DFT results

Au₂MnZrSe₄ [Fmm2, No. 42]
functional: DFT-PBEsol
hole conductivity effective mass (directional harmonic mean): 0.703 m_0
ω_max(Γ) of the simulation cell: 253.2 cm^-1
maximum local spin moment: 4.074 μB

Ag₃Cd₂BiO₆ [C2/m, No. 12], biaxial ε∥ = -3%, (010) plane
functional: DFT-PBEsol
calculated band gap: 0.00 eV

ordered In₀.₅Al₀.₅N [P3m1, No. 156], ε_[0001] = +0.75%, uniaxial
functional: rev-vdW-DF2
calculated lowest direct band-gap energy E_dir: 0.617 eV
lab value: In0.5Al0.5N (alloy, wurtzite, P63mc): optical gap 2.56 eV (film, sputtered on sapphire, degenerate n-type 10^20-10^21 cm-3, Burstein-Moss shifted)

LaCoSi [I4₁md, No. 109]
functional: DFT-r2SCAN
remark: without LO-TO splitting
highest optical phonon frequency at Γ: 310 cm^-1

NaCu₂ [Fd3̄m, No. 227]
functional: HISS
calculated band gap: 0.00 eV

BaAuSi₂P₃ [P2₁/m, No. 11]
functional: DFT-PBEsol
lowest zone-center optical phonon frequency (negative if imaginary): 38.27 cm^-1
⟨ε∞⟩: 11.68
long-wavelength refractive index n∞ averaged over polarisation directions: 3.418

Sc₄AuGa₃ [P4/mmm, No. 123]
functional: BEEF-vdW
mean density of states in a window of roughly ±0.2 eV centred on EF: 0.732 states/eV per atom

WFe₂Ni [I4/mmm, No. 139]
functional: DFT-r2SCAN
mean density of states in a window of roughly ±0.2 eV centred on EF: 0.761 states/eV per atom
⟨vF⟩: 3.258 10⁵ m/s
spin polarization ratio near the Fermi energy: -45.34 %
maximum local spin moment: 2.251 μB

ordered Zn₀.₂₅Hg₀.₇₅Te [Amm2, No. 38]
functional: AM05
cell volume per atom: 35.2 Å3/atom

Ir2CuZn5 [I4/mmm]
functional: DFT-HSE06
formation energy per atom: -0.24 eV per atom

B2 cobalt monosilicide, biaxial ε∥ = -1.5%, (001) plane
functional: PBEsol+DMFT
largest local d moment surviving at long times in the paramagnet: 0.249 μB
maximum instantaneous local moment of a d shell: 1.311 μB
quasi-particle mass in units of the bare band mass: 1.444

MgZnCdGe₃As₆ [P1, No. 1]
functional: DFT-r2SCAN
theoretical density: 4.981 g/cm^3
mean nearest-neighbor separation: 2.474 angstrom
a: 5.699 angstrom
lattice parameter b: 7.186 angstrom
c: 8.242 angstrom
mean bond length at the Zn site for 4-fold coordination: 2.454 angstrom

InGa2BAs2P2 [Cm]
functional: PET-OMat-S (machine-learned potential)
modulus of rigidity (Hill average): 42.71 GPa
polycrystalline Young's modulus (Hill): 106.8 GPa
ω_max(Γ) of the simulation cell: 598.7 cm^-1
E_mix (ref. InGa₂BAs₄ and InGa₂BP₄, both Cm): -2.899 meV/atom
Poisson's ratio νH in the Hill approximation: 0.250
Vickers hardness (empirical model): 6.450 GPa

Y₂RuPdZn [Imm2, No. 44]
functional: optB88-vdW
calculated band gap: 0.00 eV

CuCdGaS₃ [Cm, No. 8], (001) biaxial strain, ε∥ = +3%, ε⊥ = 0
functional: PET-OMAD-S (machine-learned potential)
lowest zone-center optical phonon frequency (negative if imaginary): 63.31 cm^-1

Y₂ZrN₃ [P3̄m1, No. 164]
functional: DFT-r2SCAN
cell volume per atom: 13.6 Å3/atom

Sc₂NiAs [Amm2, No. 38], biaxial ε∥ = -2%, (001) plane
functional: SCAN+rVV10
mean density of states in a window of roughly ±0.2 eV centred on EF: 0.519 states/eV per atom
⟨vF⟩: 3.170 10⁵ m/s
strain energy: 11.99 meV/atom
average in-plane stress (σxx + σyy)/2 (tensile > 0): -4.772 GPa

MnWF₆ [R3̄, No. 148]
functional: DFT-PBEsol
theoretical density: 4.681 g/cm^3
mean nearest-neighbor separation: 1.977 angstrom

HfSn₄Se₁₀ [P3̄m1, No. 164]
functional: optB88-vdW
calculated lowest direct band-gap energy E_dir: 0.992 eV

Mg5TaO6 [C2/m]
functional: vdW-DF2
remark: doubtful: a missing or small moment may come from starting with too little spin, or none
cell volume per atom: 10.6 Å3/atom

Mg₂WO₅ [Cmcm, No. 63]
functional: DFT-r2SCAN
hole conductivity effective mass (directional harmonic mean): 1.803 m_0

ScGaAlN₃ [I4mm, No. 107], at p = 8 GPa
functional: DFT-PBEsol
calculated band gap: 0.66 eV

LaCu₂BiO₂Se₂ [P4mm, No. 99], biaxial ε∥ = +0.5%, (100) plane
functional: r²SCAN+D3(BJ)
strain energy: 0.420 meV/atom
average in-plane stress (σxx + σyy)/2 (tensile > 0): 0.771 GPa

ordered AlTe₀.₇₅S₀.₂₅ [Cm, No. 8]
functional: r²SCAN+D3(BJ)-ATM
⟨ε∞⟩: 6.561
long-wavelength refractive index n∞ averaged over polarisation directions: 2.561

La₃Lu₃Bi₂O₆ [Cm, No. 8]
functional: DFT-HSE06
formation energy per atom: -2.85 eV per atom

SrTiSi2O7 [Cmcm], +1.5% uniaxial strain along [001]
functional: DFT-r2SCAN
remark: without LO-TO splitting
highest optical phonon frequency at Γ: 1249 cm^-1

Ti₃C₂Ge [P6₃/mmc, No. 194], biaxial ε∥ = -0.8%, (0001) plane
functional: DFT-r2SCAN
cell volume per atom: 12.1 Å3/atom

LiScRhSb [F4̄3m, No. 216]
functional: DFT-r2SCAN
average lattice thermal conductivity at room temperature: 9.558 W m-1 K-1
κl,avg (300 K, no isotope scattering): 9.624 W m-1 K-1

ZrTa₂C [Cmmm, No. 65], biaxial ε∥ = +2%, (001) plane
functional: optPBE-vdW
cell volume per atom: 17.0 Å3/atom

LaRu₂Si₂N [I4/mmm, No. 139], ε_[110] = +3%, uniaxial
functional: DFT (LDA)
calculated band gap: 0.00 eV

Ca₂Ag₂SeTeF₂ [P4mm, No. 99]
functional: PET-MAD-S 1.6 (machine-learned potential)
remark: without LO-TO splitting
highest optical phonon frequency at Γ: 286 cm^-1

Ti₂Pt₂GeSi [R3m, No. 160]
functional: revTPSS
cell volume per atom: 17.0 Å3/atom